First-principles data

NaAuPbSe₂ in P1̄, no. 2 | r2SCAN+rVV10 | calculated widest gap near the Fermi level: 1.051 eV | calculated gap between filled and empty levels: 1.051 eV
Cd₃HgZn₄S₈ in Pm, no. 6, aluminum substituting for cadmium (site 3 of 3), 1/6 substitution | HSE | calculated widest gap near the Fermi level: 2.078 eV | calculated gap between filled and empty levels: 0.000 eV
Hf2ZrTi2S10 in P-3m1, neutral Ti vacancy, 45-atom cell | HSE06+D3(BJ) | calculated widest gap near the Fermi level: 1.202 eV | calculated gap between filled and empty levels: 1.202 eV
Ga4Al2PAs5 in R3, N substituting for P, 1 in 4 | HSE | calculated widest gap near the Fermi level: 1.226 eV | calculated gap between filled and empty levels: 1.226 eV
K₂BaMnV₂O₈ in P3̄m1, no. 164, neutral vacancy on the vanadium sublattice, 28-atom host supercell | r²SCAN | calculated widest gap near the Fermi level: 1.167 eV | calculated gap between filled and empty levels: 0.000 eV
InGa₃Te₃S in P3m1, no. 156 | PBEsol+D3(BJ) | calculated widest gap near the Fermi level: 0.226 eV | calculated gap between filled and empty levels: 0.226 eV
SeS in P212121, N substituting for S (site 2 of 2), 1 in 16 | TM (remark: doubtful) | calculated widest gap near the Fermi level: 0.665 eV
ScAl₃N₄ in P3m1, no. 156, mercury substituting for aluminum (site 4 of 6), 1/18 substitution | HSE12s | calculated widest gap near the Fermi level: 2.486 eV | calculated gap between filled and empty levels: 0.000 eV | net spin moment of the cell: 1 μB | largest spin moment on one atom: 0.229 μB